DFT results

| compound | symmetry | system | method | result |
|---|---|---|---|---|
| MnFe₂Co | P3m1, no. 156 | - | DFT (PBEsol) | basal-plane ρλ 4.652 10⁻¹⁶ Ω m²; ρ0λ along c 4.604 10⁻¹⁶ Ω m² |
| L11 PtCu | R3̄m, no. 166 | under 3 GPa pressure | DFT (PBEsol) | basal-plane ρλ 6.481 10⁻¹⁶ Ω m²; ρ0λ along c 14.32 10⁻¹⁶ Ω m² |
| VNb2CN2 | I4mm | - | DFT (PBE) | basal-plane ρλ 5.542 10⁻¹⁶ Ω m² |
| TiTaGe₂ | P4/mmm, no. 123 | - | DFT (PBEsol) | basal-plane ρλ 8.959 10⁻¹⁶ Ω m²; ρ0λ along c 9.600 10⁻¹⁶ Ω m² |
| MoSb | P6̄m2, no. 187 | - | LAK | basal-plane ρλ 16.08 10⁻¹⁶ Ω m²; ρ0λ along c 14.55 10⁻¹⁶ Ω m² |
| AlCu | P4/mmm | - | DFT-LDA | basal-plane ρλ 9.910 10⁻¹⁶ Ω m²; ρ0λ along c 6.959 10⁻¹⁶ Ω m² |
| Mo₂CuAl | P4/mmm, no. 123 | - | DFT (PBE) | basal-plane ρλ 8.388 10⁻¹⁶ Ω m²; ρ0λ along c 12.88 10⁻¹⁶ Ω m² |
| WTiC | R3m, no. 160 | - | DFT (PBE) | basal-plane ρλ 14.76 10⁻¹⁶ Ω m²; ρ0λ along c 13.33 10⁻¹⁶ Ω m² |
| hcp Tc | P6₃/mmc, no. 194 | - | vdW-DF-C09 | basal-plane ρλ 5.485 10⁻¹⁶ Ω m²; ρ0λ along c 3.825 10⁻¹⁶ Ω m² |
| TiVC₂ | R3̄m, no. 166 | constrained to the TiTaC₂ lattice | DFT (PBEsol) | basal-plane ρλ 11.73 10⁻¹⁶ Ω m²; ρ0λ along c 10.40 10⁻¹⁶ Ω m² |
| AlB2-type VB₂ | - | - | DFT (PBE) | basal-plane ρλ 7.783 10⁻¹⁶ Ω m²; ρ0λ along c 6.338 10⁻¹⁶ Ω m² |
| PtSn | P6₃/mmc, no. 194 | constrained to the AuSn lattice | DFT (PBEsol) | basal-plane ρλ 8.869 10⁻¹⁶ Ω m²; ρ0λ along c 18.50 10⁻¹⁶ Ω m² |
| hcp Zn | - | - | DFT (PBEsol) | basal-plane ρλ 9.901 10⁻¹⁶ Ω m²; ρ0λ along c 6.842 10⁻¹⁶ Ω m² |
| AlB2-type MgB₂ | P6/mmm, no. 191 | under 9 GPa pressure | PW91 | basal-plane ρλ 8.305 10⁻¹⁶ Ω m²; ρ0λ along c 9.821 10⁻¹⁶ Ω m² |
| MoVC₂ | P3̄m1, no. 164 | - | DFT (PBEsol) | basal-plane ρλ 7.458 10⁻¹⁶ Ω m²; ρ0λ along c 7.152 10⁻¹⁶ Ω m² |
| Ti₂CuAl | P3m1, no. 156 | - | DFT (PBE) | basal-plane ρλ 14.57 10⁻¹⁶ Ω m²; ρ0λ along c 51.91 10⁻¹⁶ Ω m² |
| HfC₂ | P6/mmm, no. 191 | constrained to the HfB₂ lattice | DFT (PBE) | basal-plane ρλ 6.370 10⁻¹⁶ Ω m²; ρ0λ along c 8.825 10⁻¹⁶ Ω m² |
| VWCN | P3m1, no. 156 | constrained to the NbWCN lattice | DFT (PBEsol) | basal-plane ρλ 49.59 10⁻¹⁶ Ω m²; ρ0λ along c 45.73 10⁻¹⁶ Ω m² |
| TaAgCo₂ | P4/mmm, no. 123 | - | DFT (PBEsol) | basal-plane ρλ 34.32 10⁻¹⁶ Ω m²; ρ0λ along c 52.76 10⁻¹⁶ Ω m²; ν_VRH 0.298; aggregate compressional wave velocity VP 5.398 km s⁻¹; aggregate shear-wave velocity VS 2.894 km s⁻¹; Debye temperature ΘD from the average sound velocity 408.2 K |
| β-Sn | I4₁/amd, no. 141 | - | DFT (PBE) | basal-plane ρλ 7.914 10⁻¹⁶ Ω m²; ρ0λ along c 9.653 10⁻¹⁶ Ω m² |
| In | I4/mmm, no. 139 | - | r²SCAN+rVV10 | basal-plane ρλ 6.669 10⁻¹⁶ Ω m²; ρ0λ along c 7.638 10⁻¹⁶ Ω m² |
| TaSiC2 | P3m1 | - | DFT (PBEsol) | basal-plane ρλ 14.58 10⁻¹⁶ Ω m²; ρ0λ along c 11.63 10⁻¹⁶ Ω m² |
| gamma-TiCu | - | - | DFT (PBEsol) | basal-plane ρλ 9.457 10⁻¹⁶ Ω m²; ρ0λ along c 13.53 10⁻¹⁶ Ω m² |
| GaPb | P63/mmc | - | DFT (PBEsol) | basal-plane ρλ 11.39 10⁻¹⁶ Ω m²; ρ0λ along c 11.09 10⁻¹⁶ Ω m² |